formula  symmetry  case  theory  remark  top optical phonon [cm-1]
RhNiP  F4̄3m, no. 216  -  PET-OMat-S (machine-learned potential)  without LO-TO splitting  334
L12-ordered CrPt₃  -  biaxial ε∥ = +1.5%, (110) plane  PET-OMat-S (machine-learned potential)  without LO-TO splitting  197
Zr₃VCN  Imm2, no. 44  lattice parameters set to Ti₃VCN values  DFT-r2SCAN  without LO-TO splitting  861
wurtzite-derived BeSiN₂  -  -  HISS  without LO-TO splitting  995
elpasolite Cs₂NaInF₆  -  -  revPBE0  without LO-TO splitting  465
ZrTaSi  I4/mmm, no. 139  -  HSE12  without LO-TO splitting  361
WTaNbAl₉  Fmm2, no. 42  -  DFT-PBEsol  without LO-TO splitting  393
Ba₂CuAu  P6₃/mmc, no. 194  uniaxial strain ε = +1.5% along [11̄00]  CHGNet 0.3.0 (machine-learned potential)  without LO-TO splitting  112